First-principles data

We ran DFT-HSE06 on Cs2Al2Sb2O7 in P-3m1, #164 and found that its calculated minimum direct band gap is 4.82 eV. When BaYCuS3 in Cmcm, #63 is calculated with DFT-r2SCAN, the V/N is 23.2 Å^3/atom. We ran DFT-r2SCAN on the (110) facet of YZr4N4 in I4/m, #87 and found that its work function Φ is 2.52 eV. We ran r2SCAN+U on Li8Mn3Cr(PO4)6 in P1, #1 and found that its ρ is 2.96 g cm⁻³ and its energy relative to competing phases is 34 meV atom⁻¹.